Simulation summary

- Ti3Nb3Ir2 (R32), neutral Nb-on-Ir antisite, 32-atom cell: r2SCAN meta-GGA average outward breathing displacement of the defect's nearest neighbours 0.040 Å, maximum atomic displacement in the host lattice 0.066 Å
- Mo3VSe7Te (P3m1): HSE06+D3(BJ) N(E) within ~0.4 eV of EF 0.077 states/eV per atom, spin polarisation near the Fermi level 3.47 %, maximum site-projected spin moment 1.191 μB
- ScGaAlInN4 (Pm): r2SCAN meta-GGA density 5.031 g/cm3, average nearest-neighbor distance 1.958 Å, a 5.422 Å, lattice constant b 3.325 Å, length of lattice vector c 5.722 Å, β (conventional cell) 90.18 degrees
- In3NP2 (Cm), neutral Vac_N center (site 1 of 2), 36-atom cell, from the pure elements: HSE06 hybrid DFT (remark: doubtful: it includes the strain energy of another functional's geometry) defect formation energy 0.91 eV
- TaAlB (Cmcm), (001) surface, 4.6 Å film: DFT (PBEsol) specific surface energy 2.73 J/m2
- Ca2MgSe3 (Immm): DFT-LDA mh* (harmonic average over directions) 0.389 m_e
- Fe2CoPd (P4/mmm), Rh_Co center (14-fold site), 16.7% Rh: DFT-LDA N(E) within ~0.4 eV of EF 1.031 states/eV per atom, spin polarisation near the Fermi level -51.70 %, total spin magnetic moment of the cell 44.37 μB, maximum site-projected spin moment 2.849 μB
- Fe2Ir (C2/m): DFT-LDA calculated energy gap 0.00 eV
- MgTl2SiTe4 (I-42m): TM mh* (harmonic average over directions) 0.539 m_e
- Nb2Mo2Co3 (P3m1): HSE06 hybrid DFT (remark: doubtful) N(E) within ~0.4 eV of EF 0.600 states/eV per atom, mixing energy relative to Mo4Co3 and Nb4Co3 in the P6/mmm structure -18.43 meV per atom
- AgCN4H4 (P-1), Pt substituting for Ag, 1 in 4: r2SCAN+D3(BJ)-ATM total spin magnetic moment of the cell 1 μB, maximum site-projected spin moment 0.419 μB
- V3Mn2Co (P4/mmm): r2SCAN+rVV10 (remark: doubtful) N(E) within ~0.4 eV of EF 0.851 states/eV per atom, spin polarisation near the Fermi level 10.79 %, maximum site-projected spin moment 2.398 μB
- WMo2S5Te, neutral Vac_S center (site 2 of 5) in a sheet, 27-atom cell: HISS (remark: doubtful) electron affinity 3.88 eV
- K2PdF3Br (Amm2): HSE06 hybrid DFT a 3.717 Å, lattice constant b 10.06 Å, length of lattice vector c 7.927 Å, density 3.602 g/cm3, average nearest-neighbor distance 2.251 Å, closest atom–atom distance 1.965 Å
- L10 VIr (P4/mmm), Ge_Ir center, 1 in 16: MACE-MPA-0 (machine-learned potential) energy of substitution 0.72 eV
- Ru12AlGa2 (I4/m): r2SCAN meta-GGA density 11.14 g/cm3, average nearest-neighbor distance 2.644 Å, a 6.024 Å, length of lattice vector c 11.33 Å, mean separation ⟨d⟩ between gallium and its 12 closest neighbors 2.700 Å, mean separation ⟨d⟩ between aluminum and its 12 closest neighbors 2.686 Å